Formula & Symmetry & Case & Theory & Result \\
\hline
NaLiS & Pnma, no. 62 & - & r2SCAN+rVV10 & formation energy -1.41 eV atom⁻¹ \\
WB4 & P63/mmc & no spin & DFT (r2SCAN) & atomic volume 8.3 Å³ per atom \\
Pd2TeS6 & P-1, no. 2 & - & HSE06+D3 & atomic volume 19.5 Å³ per atom \\
Al3O3N & R-3m & - & DFT (PBE) & B0 211 GPa \\